Compound	Space group	Case	Method	Remark	Result
gallium arsenide	F-43m	Si substituting for Ga at the Ga core of a 30° Shockley partial, Burgers vector 1/6⟨112⟩, line along ⟨110⟩, glide plane (111), core structure: glide set, with its core atoms paired along the line, one defect per 16.0 Å of line	HSE06 on r²SCAN geometries	not checked against measurements	most stable charge state at the dislocation core with the Fermi level at mid-gap 1 e; most stable charge state in the bulk with the Fermi level at mid-gap 1 e
extra Zn atom in FSG dielectric (SiOF) (7% F)	-	Fermi level at mid-gap	HSE06 on r²SCAN geometries	not checked against measurements; the glass is a bond-switching model; no lower charge was tried	energetically favored charge state 0.00 e
interstitial Cu in amorphous Ga2O3	-	Fermi level at mid-gap	r²SCAN+rVV10 on r²SCAN geometries	not checked against measurements; a learned potential made the glass	energetically favored charge state 2 e
interstitial Cu in amorphous HfO2	-	Fermi level at mid-gap	PBEsol on r²SCAN geometries	not checked against measurements; a learned potential made the glass	energetically favored charge state 1 e
interstitial Li atom in organosilicate glass (SiCOH) with one methyl per three Si atoms	-	Fermi level at mid-gap	DFT (r2SCAN)	not checked against measurements; the glass is a bond-switching model	energetically favored charge state 1 e
silicon	Fd-3m	C interstitial at the 90° Shockley partial dislocation, Burgers vector 1/6⟨112⟩, line along ⟨110⟩, glide plane (111), core structure: glide set, with the double-period reconstruction, one defect per 15.4 Å of line	HSE06 on r²SCAN geometries	not checked against measurements	most stable charge state at the dislocation core with the Fermi level at mid-gap 0.00 e; most stable charge state in the bulk with the Fermi level at mid-gap 0.00 e; ε(+1/0) − E_VBM,bulk at the core 0.16 eV; +1/0 charge-state transition energy in the bulk crystal, away from the dislocation, referenced to the bulk valence band edge 0.32 eV; 0/-1 charge-state transition energy in the bulk crystal, away from the dislocation, referenced to the bulk valence band edge 1.02 eV
extra rhodium atom in amorphous hydrogenated silicon carbide (a-SiC:H) with H content of 42%	-	Fermi level at mid-gap	DD-PBE0 on r²SCAN geometries	not checked against measurements; the glass is a bond-switching model; no lower charge was tried	energetically favored charge state -1 e
interstitial K in amorphous Si2N2O	-	Fermi level at mid-gap	DD-PBE0 on r²SCAN geometries	not checked against measurements; a learned potential made the glass; the guest binds to a flaw of the glass in some cells	energetically favored charge state 1 e
interstitial Zn impurity in hydrogenated silicon carbonitride dielectric (amorphous SiCN:H, [H] = 21 at.%)	-	Fermi level at mid-gap	DFT (r2SCAN)	not checked against measurements; the glass is a bond-switching model; no lower charge was tried; the guest binds to a flaw of the glass in some cells	energetically favored charge state 0.00 e
interstitial Na in amorphous TiO2	-	Fermi level at mid-gap	HSE06 on r²SCAN geometries	not checked against measurements; a learned potential made the glass	energetically favored charge state 1 e
single interstitial Na atom in a-SiOCN:H with 11% H	-	Fermi level at mid-gap	DD-PBE0 on r²SCAN geometries	not checked against measurements; the glass is a bond-switching model	energetically favored charge state 1 e
interstitial K in amorphous La2O3	-	Fermi level at mid-gap	HSE06 on r²SCAN geometries	not checked against measurements; a learned potential made the glass	energetically favored charge state 1 e
interstitial Al in amorphous SiO2	-	Fermi level at mid-gap	DD-PBE0 on r²SCAN geometries	not checked against measurements; a learned potential made the glass	energetically favored charge state 1 e
interstitial Na in amorphous Zr2Al2O7	-	Fermi level at mid-gap	DFT (r2SCAN)	not checked against measurements; a learned potential made the glass	energetically favored charge state 1 e
interstitial Mg in amorphous Zr2Al2O7	-	Fermi level at mid-gap	r²SCAN+rVV10 on r²SCAN geometries	not checked against measurements; a learned potential made the glass	energetically favored charge state 2 e
an extra Ru atom in amorphous silicon oxycarbide with 9% C and no H	-	Fermi level at mid-gap	DD-PBE0 on r²SCAN geometries	not checked against measurements; the glass is a bond-switching model	energetically favored charge state 0.00 e
interstitial Zn in amorphous SiO2	-	Fermi level at mid-gap	PBEsol on r²SCAN geometries	not checked against measurements; a learned potential made the glass; no lower charge was tried	energetically favored charge state 0.00 e
one excess Al atom in hydrogenated a-Si with 10% H	-	Fermi level at mid-gap	HSE06 on r²SCAN geometries	not checked against measurements; a learned potential made the glass; the cell was lower at charge 0, which isn't counted	energetically favored charge state 1 e
interstitial Li in amorphous ZnSnO3	-	Fermi level at mid-gap	HSE06 on r²SCAN geometries	not checked against measurements; a learned potential made the glass	energetically favored charge state 1 e
interstitial Rb impurity in hydrogenated silicon carbonitride dielectric (amorphous SiCN:H, [H] = 39 at.%)	-	Fermi level at mid-gap	HSE06 on r²SCAN geometries	not checked against measurements; the glass is a bond-switching model	energetically favored charge state 1 e
an extra Na atom in amorphous InGaZnO4	-	Fermi level at mid-gap	DD-PBE0 on r²SCAN geometries	not checked against measurements; a learned potential made the glass	energetically favored charge state 1 e
single interstitial Mo atom in a-SiOCN:H with 11% H	-	Fermi level at mid-gap	r²SCAN+rVV10 on r²SCAN geometries	not checked against measurements; the glass is a bond-switching model; no lower charge was tried	energetically favored charge state 0.00 e
an extra Cu atom in amorphous GeSe2	-	Fermi level at mid-gap	r²SCAN+rVV10 on r²SCAN geometries	not checked against measurements; a learned potential made the glass; no lower charge was tried; the guest binds to a flaw of the glass in some cells	energetically favored charge state -1 e
interstitial Li in amorphous MgAl2O4	-	Fermi level at mid-gap	r²SCAN+rVV10 on r²SCAN geometries	not checked against measurements; a learned potential made the glass	energetically favored charge state 1 e
an extra Ba atom in organosilicate glass (SiCOH) with one methyl group to each Si	-	Fermi level at mid-gap	r²SCAN+rVV10 on r²SCAN geometries	not checked against measurements; the glass is a bond-switching model	energetically favored charge state 2 e
one excess Na atom in hydrogenated a-Si with 10% H	-	Fermi level at mid-gap	DD-PBE0 on r²SCAN geometries	not checked against measurements; a learned potential made the glass	energetically favored charge state 1 e
interstitial Rh in amorphous SiO2	-	Fermi level at mid-gap	HSE06 on r²SCAN geometries	not checked against measurements; a learned potential made the glass	energetically favored charge state 1 e
SiC	P63mc	S on C's site at the Si core of the basal 90° Shockley partial, 4H polytype, Burgers vector 1/3⟨1-100⟩, line along ⟨11-20⟩, glide plane (0001), core structure: glide set, with the double-period reconstruction, one defect per 12.3 Å of line	HSE06 on r²SCAN geometries	not checked against measurements	most stable charge state at the dislocation core with the Fermi level at mid-gap 2 e; most stable charge state in the bulk with the Fermi level at mid-gap 2 e; ε(+2/0) − E_VBM,bulk at the core 2.54 eV; +2/+1 charge-state transition energy in the bulk crystal, away from the dislocation, referenced to the bulk valence band edge 2.59 eV; +1/0 charge-state transition energy in the bulk crystal, away from the dislocation, referenced to the bulk valence band edge 2.80 eV
interstitial Y in amorphous InGaZnO4	-	Fermi level at mid-gap	r²SCAN+rVV10 on r²SCAN geometries	not checked against measurements; a learned potential made the glass	energetically favored charge state 3 e
interstitial Mg in amorphous SiO2	-	Fermi level at mid-gap	PBEsol on r²SCAN geometries	not checked against measurements; a learned potential made the glass	energetically favored charge state 2 e
one additional La atom in an H-free amorphous SiOC network with 9% C	-	Fermi level at mid-gap	DFT (r2SCAN)	not checked against measurements; the glass is a bond-switching model	energetically favored charge state 1 e
interstitial Al in amorphous SrTiO3	-	Fermi level at mid-gap	r²SCAN+rVV10 on r²SCAN geometries	not checked against measurements; a learned potential made the glass	energetically favored charge state 3 e